Simulation summary

We ran r2SCAN + spin-orbit coupling on p-type conduction in gahnite (Al₂O₄Zn) and found that its Seebeck coefficient at 300 K (doping 1e+18 per cm³) is 730 μV/K, its Seebeck coefficient at 300 K (doping 1e+19 per cm³) is 532 μV/K, its Seebeck coefficient at 300 K (doping 1e+20 per cm³) is 334 μV/K and its Seebeck coefficient at 300 K (doping 1e+21 per cm³) is 147 μV/K.